Q: What does DFT (r2SCAN) give for WRuAl in P3112?
A: The average DOS within approximately ±0.2 eV of the Fermi level is 0.583 states/eV per atom.

Task: estimate the SevenNet-l3i5 (machine-learned potential) result for AlAuS₂ in I4̄2d, no. 122 (remark: without LO-TO splitting).
Answer: highest phonon wavenumber at q = 0 (without LO–TO splitting) 405 1/cm

Q: What does OFR2 give for Ni2TaAl3 in Cmmm (on the lattice of Ti2TaAl3)?
A: The average DOS within approximately ±0.2 eV of the Fermi level is 0.617 states/eV per atom.

Q: What does PBEsol+SOC give for RhIrCaO₆ in P312, no. 149 (remark: doubtful)?
A: The magnetization M is 0.08 Bohr magnetons per atom.